First-principles data

Within LDA, a (001) film of Pd2Ta (ca. 12 Å thick, outermost palladium exchanged for silver) is found to have an electron work function of 4.8 eV.
Within r²SCAN+SOC, the (100) surface plane of AuCu2In4 (space group C2/m, No. 12) (7.1 Å thick layer) (remark: doubtful: the k-mesh, or the interpolation on it, may be too coarse) is found to have an electron work function of 4.1 eV.
The (100) surface plane of ThSi2-type Si2U (5.8 Å thick layer) was studied in optB86b-vdW, where its electron work function equals 3.9 eV. Experiment gives Si2U (phase not stated) a work function of 3 eV (thermionic emission).
The (001) surface plane of Al2BaPt (space group Cmcm, No. 63) (3.7 Å thick layer) was studied in r²SCAN, where its electron work function equals 3.3 eV.
The (001) surface plane of CaGePt (space group P21/c, No. 14) (10.5 Å thick layer) was studied in r²SCAN+SOC, where its electron work function equals 3.8 eV.
Within r²SCAN, the (100) surface plane of AgAlMg6 (space group I4/mmm, No. 139) (6.7 Å thick layer) is found to have an electron work function of 3.6 eV.
Within r²SCAN, the (001) surface plane of Pt4Ru5 (space group I4/mmm, No. 139) (3.8 Å thick layer) is found to have an electron work function of 5.4 eV.
The (10-10) surface plane of AgMnSe2 (space group P-3m1, No. 164) (9.8 Å thick layer) was studied in r²SCAN+rVV10, where its electron work function equals 5.5 eV.
The (100) surface of SrZnBiSb (space group I4/mmm) (6.7 Å film) was studied in SG4, where its electron work function equals 3.8 eV.
A neutral vacant Cu site (Va_Cu) in a sheet of AsCuO2 (32-atom supercell) was studied in HSE06 (remark: doubtful), where its electron work function equals 5.6 eV.
The (11-20) surface plane of CSV2 (space group R-3m, No. 166) (7.6 Å thick layer) was studied in r²SCAN, where its electron work function equals 4.3 eV.
The (001) surface plane of V (space group Pm-3n, No. 223) (4.1 Å thick layer) was studied in MS-PBEl, where its electron work function equals 4.2 eV. Experiment gives V (Im-3m) a work function of 4.44 eV (contact potential).